SiO$_{2}$ (amorphous, Si-CH$_{3}$ coverage 4.1 nm⁻²), etch step (*O)3Si(CH3) + HF(g) + NH3(g) → (*O)2SiF(CH3) + *OH + NH3(g) (HF breaking the Si-O back bond, with NH3 as the proton's relay), at the Si that starts bonded to O at 1.61, O at 1.64, O at 1.66 and C at 1.84 Å, whose 1.66 Å bond breaks, 1.45 nm² cell; HSE06-D3(BJ)//r2SCAN+rVV10 with a ωB97M-V cluster correction (remark: not checked against measurements; a better way to the gas may need less; may include the release of crowding strain; one patch of a glass that a learned potential made; one site of one small amorphous model); desorption energy E$_{des}$ of the volatile product 0.70 eV
Langmuir–Hinshelwood step MoO$_{2}$Br$_{2}$* + SiH$_{3}$* → MoO$_{2}$Br* + SiH$_{3}$Br* on Mo(110); harmonic transition-state theory on RPBE//rev-vdW-DF2 (remark: a much lower path may exist; only an estimate, as no saddle converged; further bonds break past the saddle); log10 of the forward rate coefficient in s⁻¹ per surface site at 200 °C, for unit coverages of the reactants -20.7; log10 of the forward rate coefficient in s⁻¹ per surface site at 300 °C, for unit coverages of the reactants -14.5; log10 of the forward rate coefficient in s⁻¹ per surface site at 400 °C, for unit coverages of the reactants -10.1; 300 °C reverse rate constant per site at unit coverages, log10(k/s⁻¹) -9.0
bixbyite diindium trioxide [No. 206], N at the O position, neutral, 1 unpaired electron; PBEsol (partly with r2SCAN force constants) + T-matrix and Boltzmann transport (remark: the same calculation in r2SCAN missed its lab check; leaves out scattering by the defect's spin or reorientation); threshold defect concentration (10% decrease in lattice thermal conductivity κ$_{lat}$, 300 K) 1.4e+20 cm⁻³
gas-phase reaction WOCl4(AsH3) → WOCl4 + AsH3; ωB97M-V//PBE0-D3(BJ) (remark: this method missed its lab check); bond dissociation enthalpy (BDE) at 298 K 31.1 kJ mol⁻¹; Gibbs free energy of reaction at 298 K and 1 bar -13 kJ mol⁻¹; Gibbs free energy of reaction at 500 K and 1 bar -44 kJ mol⁻¹; Gibbs free energy of reaction at 700 K and 1 bar -75 kJ mol⁻¹
tetragonal (P42/nmc) Hf0.5Zr0.5O2 with Ge on 9.38% of the cation sites, stress-free, one quasi-random Zr15Hf14Ge3O64 cell; HSE (remark: not checked against measurements; the tetragonal cell is distorted, and is tetragonal only on average); average high-frequency dielectric constant ε$_{∞}$ 4.50
corundum (aluminum(III) oxide), N–C complex (N$_\text{O}$–C$_\text{O}$), charge +2, spin 1/2, about C1 symmetry, nucleus: Al with 5 O at 1.86 to 2.00 Å and 1 N at 1.96 Å, 2.86 Å from the atom with the most spin; PBEsol on HSE06 geometries; spin density integrated over the atom's Voronoi cell 0.012 electrons
clean Si(001)-2×1, with its top layer of Ge, reaction Al (second layer) + Ge (top layer) → Al (top layer) + Ge (second layer) (direct exchange between the top two layers; the two bonded atoms swap places directly, with no adatom or vacancy to help), 2.36 nm² cell; RPBE//r2SCAN+rVV10 (remark: not checked against measurements); net energy change on reaction, ΔE -0.58 eV; best-site reaction energy to the product, among the sites sampled -0.33 eV
amorphous Si$_{3}$N$_{4}$ surface with 4.3 NH$_{2}$ and 4.3 NH groups per nm², B atom (bonded to 3 Cl, and to N of the surface) of intact adsorbed BCl3, coverage 0.86 per nm²; PBEsol ΔSCF on r2SCAN+rVV10 geometries (remark: its lab check passed, but had no case like this; one small patch, and a learned potential made the glass; the surface is metastable, as it has a lower form); B 1s XPS binding energy referred to the vacuum level of the surface before adsorption and calibrated to a single measured peak 196.37 eV
free-standing slab model of the anatase (I41/amd) TiO$_{2}$ (001) surface containing 6 cation layers, 2×2 cell, with 1 × (O replaced by 2 F) on each face per 57 Å² cell; r2SCAN+rVV10 (remark: not checked against measurements); Δd_1,2/d$_{bulk}$ (cation layers counted from the surface, average of both surfaces) -1.6 %; Δd_2,3/d$_{bulk}$ (cation layers counted from the surface, average of both surfaces) 0.2 %; Δd_3,4/d$_{bulk}$ (cation layers counted from the surface, average of both surfaces) 0.0 %
B- and P-doped silica glass with B:P:Si = 3:2:14 (simulated as Si$_{28}$B$_{6}$P$_{4}$O$_{75}$), reaction Si-O + HF → Si-F + H-O of one molecule with one Si-O bond, at one 1.6 Å bond picked for a low transition state, with the attacked Si bonded to 4 O, and the leaving O to 2 Si at an angle of 138° to the bond; r2SCAN on r2SCAN+rVV10 geometries (remark: not checked against measurements; the glass is a bond-switching model); E(pre-reaction complex) − E(empty glass) − E(free molecule) -0.25 eV
HF$_{2}$⁻ attack on a Ge(OH)$_{2}$F-OGe(OH)$_{3}$ cluster representing GeO$_{2}$ with Ge–O bond rupture in aqueous medium, 3 further explicit waters, etchant at 1 mol/L, associative path; ωB97M-V/SMD//B3LYP-D4 (remark: this method missed its lab check); fourth transition-state free energy with respect to infinitely separated reactants (germanium–oxygen bond cleavage, 25 °C) -9.6 kJ mol⁻¹; G$_{rel}$ of the product complex (25 °C, reference: infinitely separated reactants) -32.3 kJ mol⁻¹
monoclinic HfO2 [P21/c], Al on Hf's site, charge -1, no free-carrier scattering, 1e20 defects/cm³; HSE06 (partly with r2SCAN force constants) + T-matrix and Boltzmann transport (remark: the same calculation in r2SCAN missed its lab check on dopants that give free carriers; the defect's scattering is probably a little low; the host's anharmonic force constants fit less well than usual); defect contribution to the mean phonon scattering rate at 1.5 THz 3.5 ns⁻¹; defect contribution to the mean phonon scattering rate at 2 THz 12 ns⁻¹; defect contribution to the mean phonon scattering rate at 3 THz 57 ns⁻¹; defect contribution to the mean phonon scattering rate at 4 THz 69 ns⁻¹; defect contribution to the mean phonon scattering rate at 6 THz 72 ns⁻¹; defect contribution to the mean phonon scattering rate at 8 THz 120 ns⁻¹
RuAl [Pm-3m], interstitial C; r²SCAN (remark: not checked against measurements); defect formation energy relative to the lowest-energy C site at the Ru-rich limit where a native defect becomes spontaneous 0.00 eV; defect formation energy relative to the lowest-energy C site at the Al-rich limit where a native defect becomes spontaneous 0.00 eV; defect formation energy relative to the lowest-energy C site, with chemical potentials halfway between their extremes 0.00 eV
CaSi$_{2}$ (calcium disilicide) [No. 141], r2SCAN structure; PBEsol + Boltzmann transport with a constant mean free path (remark: the same calculation in r2SCAN missed its lab check); ordinary R$_{H}$ (B ∥ a, B → 0, 295 K) 0.836 ×10⁻¹⁰ m³/C; 295 K low-field ordinary Hall coefficient (B along c, electrons negative, holes positive) 1.29 ×10⁻¹⁰ m³/C; direction-averaged initial slope dρ_H/dB of the ordinary Hall resistivity at 295 K (negative if electron-like) 0.986 ×10⁻¹⁰ m³/C
polar orthorhombic Hf$_{0.5}$Zr$_{0.5}$O$_{2}$ (space group 29) with cation-site Mn at 3.12% and compensating O vacancies on 1.56% of the O sublattice, stress-free, one quasi-random Zr16Hf15MnO63 cell, uniform polarization reversal with oxygen crossing the cation planes, through Pbcm; GGA-PBEsol (remark: not checked against measurements); switching barrier E$_{b}$ 145.9 meV per formula unit; reaction energy of polarization switching, E$_{final}$ − E$_{initial}$, without dopant rearrangement 0.5 meV per formula unit; spontaneous polarisation along c, taken as half the switched charge 65.9 μC cm⁻²
diamond cubic elemental silicon [No. 227], Li–vacancy complex (Li$_\text{i}$–V$_\text{Si}$), charge +1, spin 1, about Cs symmetry, nucleus: Si with 4 Si at 2.36 to 2.37 Å, 3.68 Å from the atom with the most spin, mean of 2 alike; DD-PBE0 on HSE06 geometries; spin density integrated over the atom's Voronoi cell 0.035 electrons